First-principles data

According to DFT (r2SCAN), Cu4P2Sr (space group R-3m) has an elastic tensor component C11 of 181 GPa, an elastic tensor component C12 of 76.5 GPa, an elastic tensor component C13 of 53.0 GPa, an elastic tensor component C33 of 154 GPa, an elastic tensor component C44 of 29.5 GPa and an elastic tensor component C14 of 31.1 GPa.

According to DFT (r2SCAN), CuIr5S8 (space group F-43m) has an average QTAIM atomic volume of Cu of 14.2 Å³, an average QTAIM atomic volume of Ir of 16.6 Å³ and an average QTAIM atomic volume of S of 17.8 Å³.

According to DFT (r2SCAN), Cs2F5HgRb (space group Immm) has an electron effective mass along the a axis of 0.61 m_0, an effective electron mass in the c direction of 0.67 m_0 and an electron mass parallel to the b-axis of 0.85 m_0.

According to hybrid DFT (HSE06), BBaNaS3 (space group C2/m) has a calculated minimum vertical gap between the valence and conduction bands of 3.48 eV and a calculated band gap with SOC of 3.25 eV.

At the hybrid DFT (HSE06) level, AcBe2H8Li (space group P-3) shows a calculated minimum vertical gap between the valence and conduction bands of 4.82 eV, a calculated band gap with SOC of 4.68 eV and a calculated SOC-corrected minimum direct gap of 4.70 eV.

At the DFT (r2SCAN) level, MnRu2As (space group Fm-3m) shows an ε2^inter(0.5 eV) of 21, an ε2^inter(0.75 eV) of 17, an ε2^inter(1 eV) of 23, an ε2^inter(1.25 eV) of 25, an ε2^inter(1.5 eV) of 27 and an ε2^inter(2 eV) of 18.

At the DFT (r2SCAN) level, Au2Ca3Ga (space group P4/mmm) shows a CIELAB lightness L* of 78, a colour parameter a* of 6, a CIELAB b* of 7 and a CIELAB chroma C* of 9.

According to r2SCAN+rVV10, As4Ba3Ga2 (space group C2/c) has an average volume per atom of 29.8 Å³/atom.

According to DFT (r2SCAN), Hf3N2Ti (space group Amm2) (remark: elastically unstable) has an elastic tensor component C11 of 414 GPa, an elastic tensor component C12 of 111 GPa, an elastic tensor component C13 of 104 GPa, an elastic tensor component C22 of 392 GPa, an elastic tensor component C23 of 112 GPa and an elastic tensor component C33 of 367 GPa.

At the DFT (r2SCAN) level, Pd6CuTe (space group C2/m) shows a formation energy of -0.16 eV per atom.

At the DFT (r2SCAN) level, Nb4O9Sr2Ta (space group P4/mmm) shows a nearest-neighbour bond length d(Ta–O) of 1.93 angstrom, a nearest-neighbour bond length d(Nb–O) of 2.07 angstrom and a nearest-neighbour bond length d(Sr–O) of 2.73 angstrom.

According to DFT (r2SCAN), K2O3Zn2 (space group P21/c) has an E above hull of 1 meV/atom, an atomization energy per atom of 3.43 eV per atom and a mass per unit volume of 4.12 g cm⁻³.